Crystal & Case & Functional & Remark & Adsorption energy (negative if bound) [eV] \\
\hline
SF$_6$ on an a-Al$_2$O$_3$ slab with a surface density of 7.2 F per nm² & coverage 0.90 × 10¹⁴ cm⁻², molecular state & ωB97M-V//r2SCAN+rVV10 & not checked against measurements; one small patch, and a learned potential made the glass; the surface is metastable, as it has a lower form & -0.43 \\